electron-impact ion-pair formation from gas-phase MgCl(OH) giving Mg(OH)⁺ and Cl⁻ | r2SCAN-D4//ωB97X-D3(BJ) (remark: not checked against measurements) | thermodynamic threshold energy at 0 K: 8.64 eV
gas-phase dissociative ionization e⁻ + SnH3Ph → SnH3 + Ph⁺ + 2 e⁻ | r2SCAN-D4//ωB97X-D3(BJ) (remark: not checked against measurements) | thermodynamic threshold energy at 0 K: 11.24 eV
formation of rearranged O2CH⁺ from In(O2CH) by electron impact in the gas phase (other products: In + 2e⁻) | ωB97M-V//ωB97X-D3(BJ) (remark: not checked against measurements) | thermodynamic threshold energy at 0 K: 11.95 eV
gas-phase reaction e + Ga(NCO)3 → NCO⁺ + Ga(NCO)2 + 2e | ωB97M-V//ωB97X-D3(BJ) (remark: not checked against measurements) | thermodynamic threshold energy at 0 K: 15.86 eV
gas-phase dissociative electron attachment e⁻ + Al(iPr)Cl → AlCl + iPr⁻ | r2SCAN-D4//ωB97X-D3(BJ) (remark: not checked against measurements) | thermodynamic threshold energy at 0 K: 1.56 eV
gas-phase dissociative electron attachment e⁻ + Ta(NtBu)(NH2) → Ta(NH2) + NtBu⁻ | ωB97M-V//ωB97X-D3(BJ) (remark: not checked against measurements) | thermodynamic threshold energy at 0 K: 5.45 eV
process e⁻ + SnF4(PH3) → SnF4⁻ + PH3 (DEA, gas phase) | B2GP-PLYP-D3(BJ)//ωB97X-D3(BJ) (remark: not checked against measurements) | thermodynamic threshold energy at 0 K: -1.84 eV
gas-phase ion-pair formation e⁻ + BaMe2 → BaMe⁺ + CH3⁻ + e⁻ | CCSD(T)//ωB97X-D3(BJ) (remark: not checked against measurements) | thermodynamic threshold energy at 0 K: 6.62 eV